Pb3Sn2S4Se (Cm) was studied in HSEsol, where its calculated band gap equals 0.39 eV.
Within DFT (PBE), magnesium chloride (MgCl2) (P42/mnm, #136) (+2% biaxial strain parallel to (001)) is found to have a calculated band gap of 4.46 eV. When unstrained MgCl2 (R-3m) is measured, the band gap is 9.2 eV.